With r2SCAN, we obtain for the (10-10) surface of TaCrAlC (space group P63mc) (12.9 Å film) a magnetic moment of 0.5 Bohr magnetons per atom.

Calculations on Fe4Co4Si3Ge (space group Pm, no. 6) with HSE06 yield a magnetic moment of 1.4 Bohr magnetons per atom.

With PBEsol, we obtain for Ta2MnFe7Cd2 (space group Pm, no. 6) a magnetic moment of 0.9 Bohr magnetons per atom.

With PBEsol, we obtain for a (010)-oriented slab of manganese(II) orthogermanate (around 14 angstroms thick, outermost manganese swapped out for magnesium) a magnetic moment of 0.9 Bohr magnetons per atom.

With PBEsol, we obtain for ScHfCuGa (space group F-43m) a magnetic moment of 0.1 Bohr magnetons per atom.

With LDA, we obtain for the (110) surface plane of Fe2PtAu (space group P4/mmm, no. 123) (5.7 Å slab) a magnetic moment of 1.6 Bohr magnetons per atom.

With LDA+U, we obtain for the (100) surface plane of In2MnTeO8 (space group Cmmm, no. 65) (9.9 Å slab) a magnetic moment of 0.1 Bohr magnetons per atom.

With HSE06, we obtain for the (100) surface plane of Rb2VCl4Br2 (space group I4/mmm, no. 139) (10.6 Å slab) a magnetic moment of 0.1 Bohr magnetons per atom.